PET-OMat-S (machine-learned potential) gives trigonal Pb$_{2}$Cd$_{3}$SnS$_{6}$ (P3m1) a volume per atom of 23.5 A^3/atom. evGW@r2SCAN gives Al2SiO5 (Pnnm) a theoretical minimum direct energy gap of 8.463 eV and a median of the optical transition energies of 17.02 eV. As measured, it has a band gap of 9.2 eV (andalusite, 300 K, normal-incidence specular reflectance). DFT-PBEsol predicts that V2InO6 (C2/m) (+1.5% biaxial strain in the (001) plane) has a net spin moment of 0.11 μB/atom. TASK gives monoclinic iron(II) pyrophosphate (C2/m) (uniaxial strain ε = -0.5% along [010]) a net spin moment of 0.73 μB/atom.